Computed values

Crystal, Space group, Case, Method, Remark, Result
a-InGaO (In:Ga = 1:2), -, "O atom (neighbours Ga at 1.95 Å (which has 5 O), In at 2.10 Å (6 O), In at 2.11 Å (6 O); 3.62 Å from the defect) at an O vacancy (charge 0; the missing O was bonded to 2 In and 1 Ga; nearest metals Ga at 1.6 Å, In at 1.9 Å, In at 2.4 Å, Ga at 3.0 Å and Ga at 3.4 Å), 1 eV smearing, energy calibration from the experimental ZnO peak position", LAK with a full core hole on r²SCAN geometries, such values missed their lab check; a learned potential made the glass, oxygen K-edge XAS onset (0.25 Mb cross-section threshold) 531.53 eV; normalized first moment of the O K-edge XAS spectrum over 528–548 eV 538.31 eV; position of the 1st of 4 absorption peaks at the O K edge 533.4 eV; O K-edge absorption peak energy (2nd of 4 peaks) 537.8 eV; O K-edge absorption peak energy (3rd of 4 peaks) 540.4 eV; oxygen K-edge absorption peak energy (4th of 4 peaks) 545.0 eV
clean TiN(100) surface, -, "surface N atom (bonded to 5 Ti, and to Si of the adsorbate; 0.1 Å above the adsorbate-free surface's top heavy atom) beside intact adsorbed SiF2, areal coverage of 0.86 per square nanometer", r²SCAN on r²SCAN+rVV10 geometries, -, "N Bader charge (ground state) -2.05 e; final-state partial charge on N from Bader analysis, including the charge of the core hole -1.65 e"
"SiH₄(ads) → SiH₃(ads) + H(ads) on NbSi₂(101̄2) (Si termination, I precoverage 5.2 nm⁻²)", -, A = 1.53 nm², optB88-vdW//rev-vdW-DF2, "not checked against measurements; the layer rearranges into a higher form than its reference, and a lower one may exist; an adsorbed state may be short-lived", reaction energy for separately adsorbed reactants and products -0.67 eV
C on O's site with added H near the interface of amorphous SiO2 on β-Ga2O3(-201), -, "3.2 Å deep, β-Ga₂O₃ side of interface 1", DFT-HSE06, one site in one model; includes a wider rearrangement of the stack; an unsure charge correction; not checked against measurements, "E_bind of H (isolated-atom reference, positive = stable against loss of the atom), same charge +4 with and without the atom 0.64 eV"
Si, -, "selenium-boron pair (Se_Si–B_Si), charge 0, spin 1/2, about Cs symmetry, nucleus: Si with 4 Si at 2.36 to 2.37 Å, 8.09 Å from the atom with the most spin", PBEsol on HSE06 geometries, probably depends on the cell's size, spin density integrated over the atom's Voronoi cell 0.005 electrons
Rh, Fm3̄m, substitutional bismuth, DFT-r2SCAN, -, Bader charge on Bi 0.67 e; magnetic moment on the Bi atom 0 μB; defect relaxation volume 8.9 Å^3; minimum Bi-Rh distance 2.76 Å
adsorbate-free Ru (0001) facet, -, "C atom (bonded to N and 3 C; C-N 1.47 Å, C-C 1.53 Å) of intact adsorbed Mo(NtBu)2(NMe2)2, areal coverage of 0.63 per square nanometer", r²SCAN+rVV10, "partly dissociated, with a bond stretched by over 18%", height above the topmost non-hydrogen atom of the adsorbate-free surface 3.1 Å
bare TiO₂-terminated tetragonal SrTiO₃(001), -, "etch step CHF3(g) → CHF2 (on 1 O and 1 Ti) + F (on 1 Ti) (CHF3 breaking its C-F bond), cell area 1.21 nm²", HSE06-D3(BJ)//r²SCAN+rVV10, not checked against measurements, "pre-reaction adsorption energy, negative for a bound state -0.56 eV; reaction energy ΔE_r from the isolated reactants to the product -2.29 eV"
ruthenium-containing Σ = 7 (321)[1̄11] symmetrical tilt boundary in face-centred cubic Cu, -, "Cu-site substitution, solute areal density 4.18 nm⁻²", LDA + Landauer transport, the same calculation in r2SCAN missed its lab check on pure metals' clean boundaries; what a magnetic solute adds depends strongly on the functional; the functionals differ on the solute's moment; may not be converged; its magnetic state is unsure, change in specific resistance relative to the clean grain boundary 0.594 fΩ m²; specific resistance 0.746 fΩ m²; average electron reflection coefficient 46.1 %; Landauer–Büttiker conductance per unit area 0.6179 ×10¹⁵ S/m²
platinum silicide PtSi, Pnma, "MnP-type, b < a < c, (010)[100] shear, all other stress components relaxed", DFT-r2SCAN, "in r2SCAN the structure is unstable, or nearly so, even before it's strained", stored elastic energy under 21% shear deformation 70.7 meV per atom; stored elastic energy under 24.5% shear deformation 89.0 meV per atom; stored elastic energy under 28% shear deformation 108.6 meV per atom; stored elastic energy under 29.8% shear deformation 118.0 meV per atom
oxygen vacancy near the HfO₂/Si(001) interface, -, "1.1 Å into the amorphous HfO2 from interface 1, the upper (001) face of Si against HfO2, total charge 0, reaction: the O vacancy + H2 → 2 H on its cations", RPBE, "one path at one site in one model; the bonds that change differ from those named; more than one step, with one saddle converged; the reactants have a lower arrangement; not checked against measurements", forward activation energy 0.57 eV
the aqueous cleavage of the Y-O bond of Y(OH)2(H2O)-OSi(OH)3 (a cluster model of a silicate of Y) by water, -, "3 further explicit waters, in pure water, hydrolysis", PBE0-D3(BJ)/SMD//B3LYP-D4, "this method missed its lab check; the metal has fewer neighbors than in many solids, so may react far more easily than its film; the metal may hold too few waters; ωB97M-V's barriers on metals are below measured ones; forms with a further bridge, which can be much lower, were left out", activation free energy at 25 °C (largest rise from the reactants or any earlier minimum) 29.5 kJ/mol; log10(k_Eyring/s⁻¹) per bond at 25 °C in pure water 7.6
an extra Tl atom in fluorosilicate glass (SiOF) with 7% F, -, mean over cells' lowest sites, PBEsol on r²SCAN geometries, "not checked against measurements; the glass is a bond-switching model; a charge between them is left out, as it didn't stay on the guest; inside a band", charge-state transition level (3+/1+) referenced to the VBM -1.77 eV
(110) facet of α-PdCl₂, -, "ligand transfer Cl* + Zn(C2H5)2 → C2H5* + ZnCl(C2H5), which hands C2H5 to a top Pd atom (originally bonded to 4 Cl), cell area 1.55 nm²", r²SCAN+rVV10, -, equilibrium length of the newly formed C-Pd bond in the optimized product structure 2.01 Å
"In-Ga-Zn oxide (amorphous, 3:1:1 metal atomic ratio)", -, "O atom (bonded to 3 In and 1 Ga; 3.70 Å from the defect) at an O vacancy (charge +2; the missing O was bonded to 2 In and 2 Zn; nearest metals Zn at 2.1 Å, In at 2.2 Å, In at 2.4 Å, Zn at 3.1 Å and In at 3.8 Å)", DFT-r2SCAN, "not checked against measurements; a learned potential made the glass; without the cell's charged background, about 0.2 eV higher per unit of positive charge; with the core hole its sign may differ", "initial-state contribution to the O 1s binding energy shift from the average over O atoms in the defect-free film 0.66 eV; O 1s binding energy shift in the initial-state approximation, relative to the same atom without the defect 0.14 eV"
zircon-type ZrSiO₄, -, "vacancy-fluorine pair (V_Zr–F_O), charge 0, spin 1/2, about C1 symmetry, nucleus: Zr with 8 O at 2.13 to 2.28 Å, 4.16 Å from the atom with the most spin", PBEsol on HSE06 geometries, this charge is never the stable one; the isotropic part lacks core polarization, ⁹¹Zr anisotropic hyperfine coupling constant b (A∥ = a + 2b) -0.20 MHz
Ir(Me-amd)(CO)2 adsorbed on Ir(111) precovered with 5.6 NH per nm², -, "1.61 nm² cell, Me-amd: N,N'-dimethylacetamidinate", r²SCAN+rVV10//rev-vdW-DF2, the same calculation in rev-vdW-DF2 missed its lab check on clean surfaces; the layer has a lower arrangement that the search missed; the search may have missed a lower arrangement of the layer, chemisorption or physisorption energy (negative if bound) -3.13 eV
gaseous SeH(SMe), -, name: hydrido(methanethiolato)selenium, binary-encounter-Bethe (BEB) theory on Hartree-Fock orbitals with an ωB97M-V threshold, this method missed its lab check, maximum total electron-impact ionization cross section 11.3 Å²
a-InGaO (In:Ga = 2:1), -, "O atom (bonded to 3 In; 3.59 Å from the defect) at an O vacancy (charge 0; the missing O was bonded to 1 In and 2 Ga; nearest metals Ga at 1.5 Å, In at 2.1 Å, Ga at 2.1 Å, In at 3.0 Å and In at 3.5 Å)", DFT-r2SCAN, not checked against measurements; a learned potential made the glass; with the core hole its sign may differ, "initial-state contribution to the O 1s binding energy shift from the average over O atoms in the defect-free film -0.76 eV; O 1s binding energy shift in the initial-state approximation, relative to the same atom without the defect 0.06 eV"
O vacancy with 2 H atoms added near the interface between Al₂O₃ and GaN(0001), -, "interface 1, GaN (0001) (Ga face)/amorphous Al₂O₃, d = 4.8 Å into the Al₂O₃", TASK, one site in one model; a metastable level in HSE06; the passivant doesn't stay bonded at the defect; a nearby site is lower; a lower state of another sort isn't counted; the same calculation in HSE06 missed its lab check, (+4/+3) charge transition level above the VBM of GaN 1.87 eV
a-GaZnO (Ga:Zn = 1:5), -, "O atom (bonded to 1 Ga and 3 Zn; 3.21 Å from the defect) at an O vacancy holding two H (charge 0; as two H on metals; the missing O was bonded to 1 Ga and 3 Zn; nearest metals Ga at 1.6 Å, Zn at 2.1 Å, Zn at 2.2 Å, Zn at 3.0 Å and Zn at 3.5 Å)", DFT-r2SCAN, not checked against measurements; a learned potential made the glass; includes a lasting rearrangement of the glass; with the core hole its sign may differ, "initial-state contribution to the O 1s binding energy shift from the average over O atoms in the defect-free film 0.17 eV; O 1s binding energy shift in the initial-state approximation, relative to the same atom without the defect 0.04 eV"
GaAlSb2, P-4m2, "Pd on Ga's site, an ordered alloy", DD-RSH-CAM, a further charge may be stable, minimum stable charge q_min -2 e
hydroxylated (101) face of α-cristobalite SiO₂ with 4.9 OH nm⁻² present as single silanols, -, "gain peak (mostly the O-H stretch of OH bonded to Si) in the infrared difference spectrum (after less before, reacting groups only, field normal to the surface, 20 cm-1 line width) of the step La-O-H* + HfCl4 → La-O-HfCl3* + HCl (earlier: LaCp3 binds at O-H and loses Cp as CpH, then H2O replaces the grafted group's Cp with OH, releasing CpH (twice)), simulation cell of 1.6 nm²", r²SCAN+rVV10, "not checked against measurements; other bonds also changed, which the equation doesn't show; the product may have lower forms", ΔI_IR gained per cell (equal-height single line) 14 km/mol
LaF₃(0001), -, "ligand transfer F* + Ga(NMe2)3 → NMe2* + GaF(NMe2)2, which hands NMe2 to a top La atom (originally bonded to 9 F), cell area 1.33 nm²", transition-state theory on r²SCAN+rVV10, this method missed its lab check on barriers; a higher saddle may lie on the way; a lower path may exist; the products lie above the transition state, log10 of the first-order rate constant in s⁻¹ for reaction of the adsorbed reactant at 150 °C -5.9; log10 of the first-order rate constant in s⁻¹ for reaction of the adsorbed reactant at 250 °C -2.3; log10 of the first-order rate constant in s⁻¹ for reaction of the adsorbed reactant at 350 °C 0.2
magnesium oxide MgO, -, "magnesium-site titanium, M_tot = 1 μ_B at q = +1, M_tot = 2 μ_B at q = 0", DFT-HSE06, -, charge-state transition level (1+/0) referenced to the VBM 4.95 eV; charge-state transition level (1+/0) under the CBM 1.59 eV
"AlN(10-10), with one F on each top Al and one H on each top N", -, "C atom (bonded to 3 H and N; one of 8 alike) of intact adsorbed Hf(NMe2)4, areal coverage of 1.08 per square nanometer", HSE06 ΔSCF on r²SCAN+rVV10 geometries, not checked against measurements, "core-level C 1s binding-energy shift relative to C bonded to 3 H and N in gaseous Hf(NMe2)4, a mean over 8 such atoms 0.46 eV"
indium phosphide InP, F4̄3m, "cleavage along a (110) plane decorated with H interstitials, H coverage 2.03 nm⁻², i.e. 1 per 2 surface primitive cells, neutral supercell, cut at a 2.09 Å interplanar spacing, both faces In/P-terminated, pre-cleavage state with H embedded in the bulk", DFT-r2SCAN, on a k-mesh that may miss the band edges, computed band gap including any defect levels 0.00 eV
titanium aluminum nitride Ti₂AlN, P6₃/mmc, "mode I cleavage on (0001), MAX phase, fracture between planes separated by 2.24 Å, exposing Ti on one face and Al on the other", RPBE on rescaled r²SCAN geometries, not checked against measurements, "relaxed W_sep (1×1 cell, total for the two surfaces) 4.13 J m⁻²; unrelaxed cleavage energy (total for both faces) 4.15 J m⁻²; peak cohesive stress in unrelaxed cleavage, approximated by the stress at r2SCAN's peak-stress opening 25.4 GPa"
a Ga dangling bond (backed by two Sb and one O) near the interface of Al2O3 on Ga-terminated GaSb(001), -, "0.2 Å into the GaSb from interface 1, the upper cation-terminated (001) face of GaSb against Al2O3, total charge 0, reaction: Ga• + HF → Ga-F + H", r²SCAN+rVV10, "one path at one site in one model; the released atom ends up bonded, not free; an end point may not be fully relaxed; a higher saddle may be missing; more than one step, with one saddle converged; not checked against measurements", transition-state energy relative to the isolated neutral dangling bond and gas-phase HF 0.40 eV
"In-Ga-Zn oxide (amorphous, 1:3:2 metal atomic ratio)", -, "O atom (bonded to 1 In and 2 Ga; 1.56 Å from the defect) at interstitial H (charge +1; as a hydroxyl; nearest metals Ga at 2.3 Å, Zn at 2.4 Å, Zn at 2.4 Å, Ga at 2.7 Å and Zn at 2.7 Å)", DFT-r2SCAN, "not checked against measurements; a learned potential made the glass; without the cell's charged background, about 0.2 eV higher per unit of positive charge; with the core hole its sign may differ", "initial-state contribution to the O 1s binding energy shift from the average over O atoms in the defect-free film 0.16 eV; O 1s binding energy shift in the initial-state approximation, relative to the same atom without the defect 0.49 eV"
"In-Ga-Zn oxide (amorphous, 2:3:1 metal atomic ratio)", -, "O atom (bonded to 2 In and 1 Ga; 2.90 Å from the defect) at interstitial H (charge +1; as a hydroxyl; nearest metals Ga at 2.3 Å, In at 2.6 Å, In at 2.7 Å, In at 2.9 Å and In at 2.9 Å)", LAK on r²SCAN geometries, such values missed their lab check; a learned potential made the glass, ¹⁷O quadrupole coupling C_Q (eQV_zz/h) 4.84 MHz
the reaction Pt(CH2CHCH2)2(g) → Pt(s) + 2 CH2CCH2(g) + H2(g), -, -, CCSD(T) with measured sublimation enthalpies, -, enthalpy change of the reaction at 298 K 1.61 eV